formula	system	method	remark	result
unsupported (-101) nanosheet comprising 8 cationic layers of m-ZrO2 (P21/c)	each face with 1 O exchanged for NH per 35 Å²	r2SCAN+rVV10	not checked against measurements	effective CN in cation plane 1, numbered from the surface inward and averaged over both faces 5.1; effective CN in cation plane 2, numbered from the surface inward and averaged over both faces 6.8; effective CN in cation plane 3, numbered from the surface inward and averaged over both faces 6.7; effective CN in cation plane 4, numbered from the surface inward and averaged over both faces 6.8
substrate-free brookite-type TiO2 film ((100) orientation, 6 cation layers)	Miller indices referred to a 9.2 × 5.4 × 5.1 Å cell, clean surface	r2SCAN+rVV10	not checked against measurements	effective CN in cation plane 1, numbered from the surface inward and averaged over both faces 4.3; effective CN in cation plane 2, numbered from the surface inward and averaged over both faces 5.9; effective CN in cation plane 3, numbered from the surface inward and averaged over both faces 5.8
free-standing SnO2 in the rutile structure (P42/mnm, (101) slab, thickness = 6 cation layers)	clean surface	r2SCAN+rVV10	not checked against measurements	effective CN in cation plane 1, numbered from the surface inward and averaged over both faces 4.8; effective CN in cation plane 2, numbered from the surface inward and averaged over both faces 6.0; effective CN in cation plane 3, numbered from the surface inward and averaged over both faces 6.0
(0001) slab in vacuum with 2 cation layers cleaved from bulk wurtzite AlN (space group P6_3mc)	bare, faces named by its polarization as cut	r2SCAN+rVV10	not checked against measurements; the film left that phase as it relaxed, and what it became depends on the search	layer-resolved ECoN, cation layer 1 from the positive (P+) polar surface 3.3; layer-resolved ECoN, cation layer 2 from the positive (P+) polar surface 3.3
substrate-free (-201) film of beta-Ga2O3 (C2/m) made up of 6 cationic layers	hkl for a 12.2 × 3.0 × 5.8 Å cell, 2×1 in-plane cell, +2 NH3 per face per 45 Å²	r2SCAN+rVV10	not checked against measurements	effective CN in cation plane 1, numbered from the surface inward and averaged over both faces 4.8; effective CN in cation plane 2, numbered from the surface inward and averaged over both faces 4.9; effective CN in cation plane 3, numbered from the surface inward and averaged over both faces 4.9
(0001) slab in vacuum with 10 cation layers cleaved from bulk wurtzite ZnO (space group P6_3mc)	clean surface	r2SCAN+rVV10	not checked against measurements; the relaxation didn't fully converge	layer-resolved ECoN, cation layer 1 from the positive (P+) polar surface 3.0; layer-resolved ECoN, cation layer 2 from the positive (P+) polar surface 3.9; layer-resolved ECoN, cation layer 3 from the positive (P+) polar surface 4.0; layer-resolved ECoN, cation layer 4 from the positive (P+) polar surface 4.0; layer-resolved ECoN, cation layer 5 from the positive (P+) polar surface 4.0; layer-resolved ECoN, cation layer 6 from the positive (P+) polar surface 4.0
freestanding (011)-oriented Hf0.5Zr0.5O2 thin film 12 cation layers thick, cut from the ferroelectric orthorhombic Pca2_1 phase	polarization axis c, Hf/Zr/Hf/Zr plane sequence, bare slab, positive and negative faces refer to the as-cut polarization	r2SCAN+rVV10	not checked against measurements; the film left that phase as it relaxed, and what it became depends on the search	layer-resolved ECoN, cation layer 1 from the positive (P+) polar surface 5.6; layer-resolved ECoN, cation layer 2 from the positive (P+) polar surface 6.5; layer-resolved ECoN, cation layer 3 from the positive (P+) polar surface 6.3; layer-resolved ECoN, cation layer 4 from the positive (P+) polar surface 6.4; layer-resolved ECoN, cation layer 5 from the positive (P+) polar surface 6.3; layer-resolved ECoN, cation layer 6 from the positive (P+) polar surface 6.3
freestanding (011)-oriented HfO2 thin film 8 cation layers thick, cut from the ferroelectric orthorhombic Pca2_1 phase	c as the polar axis, biaxial strain of -3%, no adsorbates	r2SCAN+rVV10	not checked against measurements; it may have no barrier to the lower form; only metastable	layer-resolved ECoN, cation layer 1 from the positive (P+) polar surface 4.7; layer-resolved ECoN, cation layer 2 from the positive (P+) polar surface 5.9; layer-resolved ECoN, cation layer 3 from the positive (P+) polar surface 6.2; layer-resolved ECoN, cation layer 4 from the positive (P+) polar surface 6.6; layer-resolved ECoN, cation layer 5 from the positive (P+) polar surface 6.6; layer-resolved ECoN, cation layer 6 from the positive (P+) polar surface 6.7